When the initial uptake of bis(cyclopentadienyl)dimethylhafnium with no inhibitor on clean copper (111) versus OH-terminated amorphous SiO₂ (4.1 OH/nm²) (at 10 Pa precursor) is calculated with transition-state theory on optB88-vdW//r2SCAN+rVV10 (no better than guessing on published processes) (remark: r2SCAN+rVV10 missed its lab check on sticking probabilities; first steps on ideal surfaces, not a film's selectivity; one patch of a glass that a learned potential made; the limits are for a further step that takes 1 s or no time; the slab has a lower form; this approach missed its lab check on selectivity; uptake on Cu(111) may be too high), the lower bound on log10 of the ratio of uptake rates, Cu(111) to SiO₂, at 150 °C is -9.4, the lower bound on log10 of the ratio of uptake rates, Cu(111) to SiO₂, at 250 °C is -8.5, the lower bound on log10 of the ratio of uptake rates, Cu(111) to SiO₂, at 350 °C is -7.8, the upper limit of log10 of the uptake rate on Cu(111) over that on SiO₂ at 150 °C is -5.5, the upper limit of log10 of the uptake rate on Cu(111) over that on SiO₂ at 250 °C is -5.6 and the upper limit of log10 of the uptake rate on Cu(111) over that on SiO₂ at 350 °C is -5.6.